Calculated properties

Crystal & Symmetry & Case & Method & Remark & Result \\
\hline
perovskite GdTiO$_3$ & - & (001) face, 8.0 Å film & r²SCAN+SOC & doubtful: the cells may be in different spin or electronic states, so their differences needn't come from the stated change & net spin moment 1.47 Bohr magnetons per atom \\
Mn3ZnC2 & P63/mmc & neutral C-on-Zn antisite, 48-atom cell, from the pure elements & r²SCAN & doubtful & defect formation energy 3.40 eV \\
CuTaVO$_6$ & #1 & - & PET-OMat-S (machine-learned potential) & not the ground state; doubtful: the cells may differ in a second way, such as a distortion that only some of them made, so their differences needn't come from the stated change & cell volume per atom 12.1 Å3/atom \\
In8P5Sb3 & Pm & neutral Sb-on-In antisite (site 6 of 8), 32-atom cell & revPBE0+SOC & - & calculated largest spacing between adjacent energy levels near the Fermi level 0.904 eV; calculated E$_{gap}$ (HOMO-LUMO) 0.904 eV \\